DFT results

Within PBEsol on r²SCAN geometries, one impact of a neutral 25 eV H atom on single-layer WS2 (incident along the normal, aimed at a point 0.1 Å from the highest W atom, on a line that passes 1.77 Å from S at the top and 1.80 Å from S at the top, slab at 0 K, at the moment of the greatest force on the projectile) (remark: not checked against measurements; one trajectory, not a mean) is found to have a potential energy (relative to the slab at rest and the projectile far away) of 24.35 eV.
the gas-phase reaction MoO2(acac)2 + SiH(NH2)3 → MoH(O)(OSi(NH2)3)(acac)2 (second reactant: a molecular model of a hydride on nitride; surface modeled: silicon nitride; acac: acetylacetonate) was studied in r²SCAN-D4//ωB97X-D3(BJ) (remark: not checked against measurements), where its activation enthalpy at 298 K (from separated reactants, singlet path) equals 62.7 kJ/mol.
An H atom (neighbours In at 1.87 Å (which has 5 O); nearest O at 2.53 and 2.64 Å) at an O vacancy with one H 2.6 Å away (charge -1; as H on metal; the missing O was bonded to 4 In; the metals nearest to the vacant site are In at 1.8 Å, In at 2.1 Å, In at 2.3 Å, In at 3.0 Å and In at 3.9 Å) in amorphous In2O3 (a-In2O3) was studied in LAK on r²SCAN geometries (remark: such values missed their lab check, which had only other elements; a learned potential made the glass; it may ionize in a larger cell; metals trap two of the electrons, and in HSE06 such forms are almost never as stable as charge +1), where its quadrupole coupling C_Q of ²H equals 0.040 MHz and its field-gradient asymmetry η equals 0.20.
The reaction OH(surface) + 1/2 Br2(g) → Br(surface) + 1/2 O2(g) + 1/2 H2(g) on hydroxyl-terminated MgO(111) slab with 13.1 bridging OH per nm², modified by substituting Br for 13.1 OH per nm² (0.92 nm² cell) was studied in RPBE//r²SCAN+rVV10 (remark: not checked against measurements; a rebuilt layer, which a real surface needn't reach), where its mean reaction energy (from zero up to this coverage) equals 2.07 eV.